DFT-r2SCAN gives Mn diffusion along the coincidence interface of Ru(0001) with β-Si3N4(0001) (25:3 coincidence cell, rotation angle 30°, Si3N4 strained by 2.6% and 2.6%) (remark: this method missed its lab check; an idealized interface) a Mn–V pair migration energy along [2-1-10] (Ru sites) of 2.39 eV, a Mn–V pair migration energy along [01-10] (Ru sites) of 2.39 eV, an E_m^[2-1-10] (Mn interstitial/interstitialcy) of 2.63 eV and an E_m^[01-10] (Mn interstitial/interstitialcy) of 2.63 eV.